| Crystal | Symmetry | System | Functional | Mean O 1s binding energy with a core hole [eV] | Range of the O 1s binding energies over the sites [eV] |
|---|---|---|---|---|---|
| monoclinic Hg2O2·H2O | P2_1, no. 4 | element: O | r²SCAN, with a core hole | 529.39 | 2.22 |